DFT results

formula, symmetry, theory, result
Ti2Fe2CoRhAl2, P-4m2, DFT-r2SCAN, gap slope with pressure 0.3 meV/GPa; theoretical gap slope with log volume -0.06 eV; theoretical least direct gap slope with log volume -0.11 eV; hydrostatic bulk modulus 209 GPa
Y3Mg2TiS8, R-3m, DFT-r2SCAN, gap slope with pressure -23.7 meV/GPa; theoretical gap slope with log volume 1.63 eV; theoretical least direct gap slope with log volume 0.57 eV; log moment slope with log volume 0.23; hydrostatic bulk modulus 69.0 GPa
MgCo4(P2O7)4, P1, r2SCAN+U, gap slope with pressure -69.1 meV/GPa; theoretical gap slope with log volume 3.68 eV; theoretical least direct gap slope with log volume 2.92 eV; log moment slope with log volume 0.31; hydrostatic bulk modulus 53.2 GPa
RbNiCl3, P63/mmc, r2SCAN+U, gap slope with pressure -31.7 meV/GPa; theoretical gap slope with log volume 0.64 eV; theoretical least direct gap slope with log volume 0.73 eV; log moment slope with log volume 0.03; hydrostatic bulk modulus 20.1 GPa
CdGa2SnAs4, I-42m, r2SCAN+rVV10, gap slope with pressure 85.2 meV/GPa; theoretical gap slope with log volume -5.57 eV; theoretical least direct gap slope with log volume -5.57 eV; hydrostatic bulk modulus 65.4 GPa
La2CuInSe5, Pnma, DFT-r2SCAN, gap slope with pressure 18.8 meV/GPa; theoretical gap slope with log volume -1.28 eV; theoretical least direct gap slope with log volume -1.28 eV; hydrostatic bulk modulus 68.1 GPa
CaPtO3, P6322, DFT-r2SCAN, gap slope with pressure 11.7 meV/GPa; theoretical gap slope with log volume -1.17 eV; theoretical least direct gap slope with log volume -1.05 eV; hydrostatic bulk modulus 101 GPa
Ba3La2MoO9, P-3m1, DFT-r2SCAN, gap slope with pressure -26.1 meV/GPa; theoretical gap slope with log volume 2.96 eV; theoretical least direct gap slope with log volume 2.53 eV; hydrostatic bulk modulus 113 GPa